Computed values

optB88-vdW run on trigonal ZrTiS2Se2 [P3m1], -2% biaxial strain in the (0001) plane finished: strain energy per atom = 7.417 meV/atom, average in-plane stress (tensile positive) = -2.665 GPa
DFT-PBEsol run on trigonal Al3PAsSb [P3m1], -4.5% biaxial strain in the (0001) plane finished: strain energy per atom = 46.05 meV/atom, average in-plane stress (tensile positive) = -7.142 GPa
SevenNet-l3i5 (machine-learned potential) run on In2TeSe, 2D form, -2% uniaxial strain in its plane, at right angles to a shortest lattice vector finished: strain energy per atom = 1.597 meV/atom, in-plane uniaxial stress (+ tensile, − compressive) = -0.656 N/m
GFN1-xTB (tight binding) run on trigonal Si2GeSn [P3m1], -1.6% uniaxial strain along [11-20] finished: strain energy per atom = 1.621 meV/atom, axial stress under uniaxial loading (tensile positive) = -1.226 GPa
PBE+D3 run on rhombohedral Al2NP [R3m], -2% uniaxial strain along [1-100] finished: strain energy per atom = 2.612 meV/atom, axial stress under uniaxial loading (tensile positive) = -2.598 GPa
DFT-PBE run on NbP [I41md], -1.5% biaxial strain in the (100) plane finished: strain energy per atom = 7.007 meV/atom, average in-plane stress (tensile positive) = -4.532 GPa
GFN1-xTB (tight binding) run on monoclinic In4NPAs2 [Pm], +2.4% uniaxial strain along [010], other dimensions held finished: strain energy per atom = 3.780 meV/atom, axial stress under uniaxial loading (tensile positive) = 2.040 GPa
PET-MAD-S 1.6 (machine-learned potential) run on WP2 [Cmc21], -2.4% biaxial strain in the (001) plane finished: strain energy per atom = 19.67 meV/atom, average in-plane stress (tensile positive) = -9.205 GPa